{"formula": "gas-phase ligand exchange Ir(C2H4)2Cp + Al(CH3)3 → Ir(C2H4)2(CH3) + Al(CH3)2Cp", "xc": "ωB97X-D3(BJ)", "d(Ir–C) of the new bond in the first product [angstrom]": 1.99, "Mayer bond index for the Ir-C bond formed in the first product": 1.10, "Hirshfeld stockholder charge on the first product's iridium atom [e]": 0.24, "r_Al–C (new bond in product 2) [angstrom]": 2.26, "second-product Mayer bond order for the newly created Al–C bond": 1.88, "Hirshfeld (stockholder) charge on the second product's Al atom [e]": 0.50}
{"formula": "adsorbed Mo(NH)(OH) on β-phase Mo2N(001) with a mixed Mo–N termination", "xc": "RPBE//rev-vdW-DF2", "remark": "the same calculation in rev-vdW-DF2 missed its lab check", "formation energy ΔEf with respect to solid molybdenum and gaseous NH3, H2O and H2 [eV]": -0.34}